compound	system	theory	remark	result
amorphous In-Ga-Zn oxide (In:Ga:Zn = 2:3:1)	O atom (bonded to 1 In and 2 Ga; 2.43 Å from the defect) at interstitial H (charge -1; as H on metal; nearest metals Ga at 1.7 Å, In at 1.9 Å, Ga at 2.8 Å, Ga at 3.0 Å and Ga at 3.0 Å)	LAK on r2SCAN geometries	such values missed their lab check; a learned potential made the glass; usually not the lowest form at this charge	quadrupole coupling C_Q of ¹⁷O 6.14 MHz
a-InGaZnO (In:Ga:Zn = 1:3:6)	O atom (bonded to 4 Zn; 3.43 Å from the defect) at an O vacancy with one H 2.9 Å away (charge -1; as H on metal; the missing O was bonded to 1 Ga and 3 Zn; the metals nearest to the vacant site are Zn at 1.7 Å, Ga at 1.7 Å, Zn at 1.7 Å, Zn at 2.6 Å and Zn at 2.9 Å)	HSE06 on r2SCAN geometries	such values missed their lab check; a learned potential made the glass; metals trap two of the electrons, and in HSE06 such forms are almost never as stable as charge +1; the sign means little, as η is near 1	quadrupole coupling C_Q of ¹⁷O 1.17 MHz
amorphous In-Ga-Zn oxide (In:Ga:Zn = 5:1:6)	O atom (bonded to 2 In and 2 Zn; 3.03 Å from the defect) at an O vacancy (charge 0; the missing O was bonded to 4 Zn; nearest metals Zn at 1.5 Å, Zn at 1.6 Å, Zn at 1.7 Å, Zn at 2.9 Å and Zn at 3.2 Å)	LAK on r2SCAN geometries	such values missed their lab check; a learned potential made the glass	quadrupole coupling C_Q of ¹⁷O 3.63 MHz
amorphous In2O3	O atom (bonded to 4 In; 2.75 Å from the defect) at an O vacancy holding two H (charge 0; as two H on metals; the missing O was bonded to 4 In; nearest metals In at 2.1 Å, In at 2.2 Å, In at 2.4 Å, In at 2.9 Å and In at 3.9 Å)	r2SCAN	such values missed their lab check; a learned potential made the glass	quadrupole coupling C_Q of ¹⁷O 4.45 MHz; field-gradient asymmetry η 0.44
a-InGaZnO (In:Ga:Zn = 1:2:1)	O atom (bonded to 1 In and 2 Ga at 1.85 to 2.18 Å), quenched sample no. 6, free of defects	r2SCAN	such values missed their lab check; a learned potential made the glass	quadrupole coupling C_Q of ¹⁷O 5.63 MHz; field-gradient asymmetry η 0.26
amorphous InGaZnO4 of low density (5.24 g/cm³)	O atom (bonded to 1 In and 2 Ga; 3.63 Å from the defect) at interstitial H (charge -1; as a hydroxyl; nearest metals Zn at 2.6 Å, In at 2.7 Å, Ga at 3.4 Å, Ga at 3.5 Å and Zn at 3.6 Å)	LAK on r2SCAN geometries	such values missed their lab check; a learned potential made the glass; metals trap two of the electrons, and in HSE06 such forms are almost never as stable as charge +1; includes a lasting rearrangement of the glass	quadrupole coupling C_Q of ¹⁷O 4.37 MHz
amorphous Ga-Zn oxide (Ga:Zn = 1:1)	O atom (bonded to 3 Ga and 1 Zn; to 2 Ga and 1 Zn without the defect; 2.54 Å from the defect) at an O vacancy with one H 2.8 Å away (charge -1; as H on metal; the missing O was bonded to 2 Ga and 1 Zn; the metals nearest to the vacant site are Ga at 1.5 Å, Zn at 1.9 Å, Ga at 2.1 Å, Zn at 3.3 Å and Ga at 3.4 Å)	r2SCAN	such values missed their lab check; a learned potential made the glass; metals trap two of the electrons; the sign means little, as η is near 1	quadrupole coupling C_Q of ¹⁷O 3.64 MHz; field-gradient asymmetry η 0.92
a-InGaZnO (In:Ga:Zn = 3:2:1)	O atom (bonded to 3 In and 1 Ga; 3.18 Å from the defect) at an O vacancy (charge 0; the missing O was bonded to 1 In, 1 Ga and 2 Zn; nearest metals In at 1.7 Å, Zn at 1.9 Å, Zn at 2.2 Å, Ga at 2.6 Å and In at 3.6 Å)	LAK on r2SCAN geometries	such values missed their lab check; a learned potential made the glass; includes a lasting rearrangement of the glass	quadrupole coupling C_Q of ¹⁷O 2.89 MHz
amorphous gallium zinc oxide with an atomic Ga:Zn ratio of 5:1	O atom (bonded to 3 Ga; 3.49 Å from the defect) at interstitial H (charge -1; as a hydroxyl; nearest metals Zn at 2.5 Å, Ga at 2.5 Å, Ga at 2.5 Å, Ga at 2.6 Å and Ga at 2.8 Å)	LAK on r2SCAN geometries	such values missed their lab check; a learned potential made the glass; metals trap two of the electrons; includes a lasting rearrangement of the glass	quadrupole coupling C_Q of ¹⁷O 4.00 MHz
amorphous In-Ga oxide (In:Ga = 2:1)	O atom (neighbours Ga at 1.92 Å (which has 4 O), In at 2.23 Å (6 O), In at 2.27 Å (5 O), In at 2.40 Å (6 O); 2.77 Å from the defect) at an O vacancy holding one H (charge +1; as H on metal; the missing O was bonded to 1 In and 2 Ga; nearest metals Ga at 1.9 Å, Ga at 2.5 Å, In at 2.6 Å, In at 2.9 Å and Ga at 3.6 Å)	LAK on r2SCAN geometries	such values missed their lab check; a learned potential made the glass; the sign means little, as η is near 1	quadrupole coupling C_Q of ¹⁷O -2.91 MHz; field-gradient asymmetry η 0.87
amorphous indium zinc oxide with an atomic In:Zn ratio of 1:3	O atom (bonded to 2 In and 3 Zn; 3.71 Å from the defect) at an O vacancy (charge +2; the missing O was bonded to 1 In and 3 Zn; nearest metals Zn at 2.2 Å, Zn at 2.4 Å, Zn at 2.4 Å, In at 2.6 Å and Zn at 3.1 Å)	LAK on r2SCAN geometries	such values missed their lab check; a learned potential made the glass	quadrupole coupling C_Q of ¹⁷O -1.31 MHz
amorphous Ga-Zn oxide (Ga:Zn = 1:2)	O atom (bonded to 3 Zn; 3.36 Å from the defect) at an O vacancy (charge +2; the missing O was bonded to 1 Ga and 3 Zn; nearest metals Ga at 2.1 Å, Zn at 2.4 Å, Zn at 2.4 Å, Zn at 2.6 Å and Zn at 3.3 Å)	HSE06 on r2SCAN geometries	such values missed their lab check; a learned potential made the glass; includes a lasting rearrangement of the glass	quadrupole coupling C_Q of ¹⁷O -2.79 MHz
amorphous indium gallium oxide with an atomic In:Ga ratio of 1:2	O atom (bonded to 1 In and 2 Ga at 1.86 to 2.08 Å), quenched sample no. 5, free of defects	r2SCAN	such values missed their lab check; a learned potential made the glass	quadrupole coupling C_Q of ¹⁷O 3.68 MHz; field-gradient asymmetry η 0.72
amorphous indium zinc oxide with an atomic In:Zn ratio of 1:2	O atom (bonded to 2 In and 2 Zn; to 3 In and 2 Zn without the defect; 3.07 Å from the defect) at an O vacancy (charge 0; the missing O was bonded to 2 In and 1 Zn; nearest metals In at 1.6 Å, Zn at 1.6 Å, In at 2.1 Å, Zn at 2.9 Å and Zn at 3.2 Å)	HSE06 on r2SCAN geometries	such values missed their lab check; a learned potential made the glass	quadrupole coupling C_Q of ¹⁷O -1.91 MHz
a-InGaZnO (In:Ga:Zn = 3:1:1)	O atom (bonded to 2 In, 1 Ga and 1 Zn at 1.85 to 2.21 Å), quenched sample no. 7, free of defects	HSE06 on r2SCAN geometries	such values missed their lab check; a learned potential made the glass; the sign means little, as η is near 1	quadrupole coupling C_Q of ¹⁷O 2.06 MHz
a-InGaZnO (In:Ga:Zn = 1:1:2)	O atom (bonded to 1 In, 1 Ga and 2 Zn; 3.08 Å from the defect) at an O vacancy holding two H (charge 0; as two H on metals; the missing O was bonded to 2 In and 2 Zn; nearest metals Zn at 1.8 Å, In at 2.2 Å, In at 2.4 Å, Zn at 2.6 Å and Ga at 3.3 Å)	LAK on r2SCAN geometries	such values missed their lab check; a learned potential made the glass	quadrupole coupling C_Q of ¹⁷O -1.52 MHz
a-InGaZnO (In:Ga:Zn = 10:1:1)	O atom (bonded to 5 In at 2.17 to 2.56 Å), quenched sample no. 5, free of defects	r2SCAN	such values missed their lab check; a learned potential made the glass	quadrupole coupling C_Q of ¹⁷O 2.71 MHz; field-gradient asymmetry η 0.55
a-InGaZnO (In:Ga:Zn = 1:3:2)	O atom (bonded to 1 In and 2 Zn; 3.91 Å from the defect) at an O vacancy with one H 3.6 Å away (charge -1; as H on metal; the missing O was bonded to 1 Ga and 3 Zn; the metals nearest to the vacant site are Zn at 1.2 Å, Ga at 1.6 Å, Zn at 2.4 Å, Ga at 3.0 Å and Ga at 3.5 Å)	LAK on r2SCAN geometries	such values missed their lab check; a learned potential made the glass; metals trap two of the electrons, and in HSE06 such forms are almost never as stable as charge +1	quadrupole coupling C_Q of ¹⁷O 4.77 MHz
amorphous gallium zinc oxide with an atomic Ga:Zn ratio of 1:5	O atom (bonded to 1 Ga and 2 Zn at 1.81 to 1.99 Å), quenched sample no. 3, free of defects	r2SCAN	such values missed their lab check; a learned potential made the glass	quadrupole coupling C_Q of ¹⁷O -4.15 MHz; field-gradient asymmetry η 0.87
amorphous indium zinc oxide with an atomic In:Zn ratio of 2:1	O atom (bonded to 2 In and 2 Zn; 3.09 Å from the defect) at an O vacancy with one H 3.7 Å away (charge -1; as H on metal; the missing O was bonded to 1 In and 2 Zn; the metals nearest to the vacant site are Zn at 1.7 Å, In at 1.8 Å, Zn at 1.8 Å, Zn at 3.0 Å and In at 3.4 Å)	LAK on r2SCAN geometries	such values missed their lab check; a learned potential made the glass; it may ionize in a larger cell; metals trap two of the electrons, and in HSE06 such forms are almost never as stable as charge +1	quadrupole coupling C_Q of ¹⁷O 4.29 MHz
amorphous indium zinc oxide with an atomic In:Zn ratio of 1:1	O atom (bonded to 2 In and 2 Zn at 1.98 to 2.27 Å), quenched sample no. 5, free of defects	HSE06 on r2SCAN geometries	such values missed their lab check; a learned potential made the glass	quadrupole coupling C_Q of ¹⁷O -2.26 MHz
amorphous indium gallium oxide with an atomic In:Ga ratio of 1:1	O atom (bonded to 2 In and 1 Ga; 3.06 Å from the defect) at an O vacancy holding one H (charge -1; as H on metal; the missing O was bonded to 4 In; nearest metals In at 2.0 Å, In at 2.1 Å, In at 2.3 Å, In at 2.4 Å and In at 3.8 Å)	r2SCAN	such values missed their lab check; a learned potential made the glass; it may ionize in a larger cell; metals trap two of the electrons, and in HSE06 such forms are almost never as stable as charge +1	quadrupole coupling C_Q of ¹⁷O 4.83 MHz; field-gradient asymmetry η 0.72
amorphous indium zinc oxide with an atomic In:Zn ratio of 1:5	O atom (bonded to 4 Zn at 1.88 to 2.03 Å), quenched sample no. 3, free of defects	r2SCAN	such values missed their lab check; a learned potential made the glass; the sign means little, as η is near 1	quadrupole coupling C_Q of ¹⁷O -1.81 MHz; field-gradient asymmetry η 0.98
amorphous indium gallium oxide with an atomic In:Ga ratio of 1:5	O atom (bonded to 1 In and 2 Ga; to 1 In and 3 Ga without the defect; 2.86 Å from the defect) at interstitial H (charge +1; as a hydroxyl; nearest metals Ga at 2.3 Å, Ga at 2.5 Å, Ga at 2.7 Å, In at 2.9 Å and In at 3.1 Å)	LAK on r2SCAN geometries	such values missed their lab check; a learned potential made the glass	quadrupole coupling C_Q of ¹⁷O 4.79 MHz